Calculated properties

According to rev-vdW-DF2, the band of the Si-Cl stretch of Cl bonded to Si (2 modes per cell) at the reacting site after the step SiH2Cl2(g) → SiH2Cl* + Cl* (at the two atoms of one dimer (bare Si and bare Ge)) on otherwise H-covered Si(001)-2×1 (2.4 nm² cell) (remark: the product may have lower forms) has a ⟨d⟩ of the stretching bonds of 2.083 Å.
According to r²SCAN + spin-orbit coupling, Y3Ge5 (Fdd2) (r2SCAN structure, axes a < c < b) has a ballistic conductance per unit area across the (111) plane of 0.220 ×10¹⁵ S/m².
According to HSE06 on r²SCAN+rVV10 geometries, tin-doped monoclinic ZrO₂, S.G. P21/c, 3.12% cation-site doping, 3.12% of O sites vacant and uncompensated (zero stress, one Zr₃₁SnO₆₂ special quasirandom structure (SQS)) (remark: not checked against measurements) has a theoretical electronic band gap (counting any defect levels) of 2.38 eV.
At the HSE06 on r²SCAN+rVV10 geometries level, AlN (wurtzite), B content 25% of cation sites (zero stress, one Al₃₆B₁₂N₄₈ special quasirandom structure (SQS)) (remark: this method missed its lab check) shows a theoretical electronic band gap (counting any defect levels) of 5.19 eV.